{"formula": "gaseous Ta(CF3)Cl4", "case": "name: tetrachloro(trifluoromethyl)tantalum", "xc": "binary-encounter-Bethe (BEB) theory on Hartree-Fock orbitals with an ωB97M-V threshold", "remark": "not checked against measurements; Hartree-Fock's electronic state may differ from DFT's", "σ_ion (total, electron impact, 12 eV) [Å²]": 0.0854, "σ_ion (total, electron impact, 15 eV) [Å²]": 0.977, "σ_ion (total, electron impact, 20 eV) [Å²]": 4.71, "σ_ion (total, electron impact, 30 eV) [Å²]": 10.8, "σ_ion (total, electron impact, 50 eV) [Å²]": 16.6, "σ_ion (total, electron impact, 70 eV) [Å²]": 18.3}
{"formula": "gaseous TaCl4(OSiH3)", "case": "name: tetrachloro(siloxo)tantalum", "xc": "binary-encounter-Bethe (BEB) theory on Hartree-Fock orbitals with an ωB97M-V threshold", "remark": "not checked against measurements; Hartree-Fock's electronic state may differ from DFT's", "σ_ion (total, electron impact, 12 eV) [Å²]": 0.116, "σ_ion (total, electron impact, 15 eV) [Å²]": 1.74, "σ_ion (total, electron impact, 20 eV) [Å²]": 6.65, "σ_ion (total, electron impact, 30 eV) [Å²]": 13.5, "σ_ion (total, electron impact, 50 eV) [Å²]": 19.1, "σ_ion (total, electron impact, 70 eV) [Å²]": 20.2}
{"formula": "gaseous CH3Br", "case": "name: bromomethane", "xc": "binary-encounter-Bethe (BEB) theory on Hartree-Fock orbitals with an ωB97M-V threshold", "remark": "not checked against measurements", "σ_ion (total, electron impact, 12 eV) [Å²]": 0.510, "σ_ion (total, electron impact, 15 eV) [Å²]": 1.50, "σ_ion (total, electron impact, 20 eV) [Å²]": 3.20, "σ_ion (total, electron impact, 30 eV) [Å²]": 5.44, "σ_ion (total, electron impact, 50 eV) [Å²]": 7.08, "σ_ion (total, electron impact, 70 eV) [Å²]": 7.27}
{"formula": "gaseous NCl2Br", "case": "name: bromodichloroamine", "xc": "binary-encounter-Bethe (BEB) theory on Hartree-Fock orbitals with an ωB97M-V threshold", "remark": "not checked against measurements", "σ_ion (total, electron impact, 12 eV) [Å²]": 0.256, "σ_ion (total, electron impact, 15 eV) [Å²]": 1.58, "σ_ion (total, electron impact, 20 eV) [Å²]": 4.20, "σ_ion (total, electron impact, 30 eV) [Å²]": 7.85, "σ_ion (total, electron impact, 50 eV) [Å²]": 10.9, "σ_ion (total, electron impact, 70 eV) [Å²]": 11.4}